Formula, Symmetry, Theory, Second-order elastic constant C15 [GPa]
Zn₂InSbO₆, R3, r2SCAN meta-GGA, -8.1